Simulation summary

NiSrO₃ (space group Pnma, orthorhombic), (001) surface, 5.3 Å slab by r2SCAN => average nearest-neighbor distance ⟨dNN⟩ 1.921 angstrom, vertical distance between the film's topmost and bottommost nuclei 4.747 angstrom, min. internuclear distance 1.730 angstrom
CaMnOS (space group Cmc21), (100) surface, 3.7 Å film by r2SCAN+rVV10 (remark: not the ground state; doubtful: the cells may differ in a second way, such as a distortion that only some of them made, so their differences needn't come from the stated change) => calculated band gap Eg 1.61 eV
InZn₂La₄ (space group R3̄m, rhombohedral), neutral La_{Zn} defect, 28-site supercell by r2SCAN => DOS near EF (about ±0.4 eV) 0.983 states/eV per atom
FeCoB (space group Ima2) by PBEsol => formation energy per atom -0.35 eV atom⁻¹
BiTlLiCs (space group R3m, rhombohedral), Sn_{Bi} defect, sublattice concentration 1/8 by r2SCAN+rVV10+SOC (remark: doubtful: it includes the strain energy of another functional's geometry) => substitution energy E_sub 0.72 eV
Al₈CoHf₂ (space group Cmmm, orthorhombic) by r2SCAN+rVV10 => DOS near EF (about ±0.4 eV) 0.341 states/eV per atom
PbZn₂Pt₆Sb₃ (space group Pm, monoclinic) by r2SCAN => average bond length from Sb to its 6 closest atoms 2.721 angstrom, average bond length from Pb to its 6 closest atoms 2.814 angstrom
Pd₄Pt₆Si₅ (space group C2, monoclinic), Ni_{Pt} defect (site 5 of 6), sublattice concentration 1/12 by r2SCAN => DOS near EF (about ±0.4 eV) 0.347 states/eV per atom
Ni₄LaSi₂ (space group I4/mcm, tetragonal), (101) surface, 12.8 Å slab by OFR2 => DOS near EF (about ±0.2 eV) 0.666 states/eV per atom
Al₂Ir₂Fe₂TiZr (space group P4̄m2, tetragonal) by DSH => calculated maximum bandgap in the neighbourhood of the Fermi energy 1.732 eV, calculated energy gap between occupied and unoccupied states 1.732 eV
VInO₄-V by r2SCAN => lattice constant a 4.738 angstrom, b-axis lattice constant 5.631 angstrom, c-axis length 4.942 angstrom
Mo₃Nb₂Ti (space group P4/mmm, tetragonal), (110) surface, 4.5 Å slab by HSE03 (remark: doubtful: it includes the strain energy of another functional's geometry) => surface energy σ 2.67 J m⁻²